formula & system & theory & remark & result \\
\hline
polar o-phase (Pca21) Hf$_{0.5}$Zr$_{0.5}$O$_{2}$ (011) film with 8 layers of metal ions and vacuum on both sides & polar axis c, Hf and Zr in alternate planes, at +1.5% biaxial strain, with 1 × (OH⁻ added on the positive face and H⁺ added on the negative face) per 39 Å² cell & r2SCAN+rVV10 & not checked against measurements & mean cation–O bond length for 2-coordinate O on the negatively polarized surface 2.06 Å; mean Bader charge on O atoms coordinated to 2 cations on the negatively poled surface -1.31 e; mean cation–O bond length for 3-coordinate O on the negatively polarized surface 2.13 Å; mean Bader charge on O atoms coordinated to 3 cations on the negatively poled surface -1.32 e; mean bond distance to the cations for 2-coordinate OH on the negatively polarised face 2.22 Å; average Bader charge of OH coordinated to 2 cations on the negatively polarized surface -0.71 e \\
isolated slab with 6 metal-atom layers built from bulk P21/c HfO$_{2}$ in the (111) orientation & before adsorption & r2SCAN+rVV10 & not checked against measurements & average bond length d$_{avg}$ of surface O coordinated to 2 metal atoms 1.99 Å; ⟨q$_{Bader}$⟩ of surface O_2c -1.26 e; average bond length d$_{avg}$ of surface O coordinated to 3 metal atoms 2.14 Å; ⟨q$_{Bader}$⟩ of surface O_3c -1.33 e; average bond length d$_{avg}$ of surface O coordinated to 4 metal atoms 2.20 Å; ⟨q$_{Bader}$⟩ of surface O_4c -1.34 e \\